First-principles data

compound & space group & theory & optical dielectric constant & lowest zone-center optical phonon frequency [1/cm] & ω$_{max}$(Γ) with LO–TO splitting [1/cm] \\
\hline
Sr$_2$GaTaO$_6$ & No. 87 & r2SCAN meta-GGA & 4.17 & 18 & 854 \\
Ta$_3$O$_6$N & No. 9 & r2SCAN meta-GGA & 5.94 & 62 & 976 \\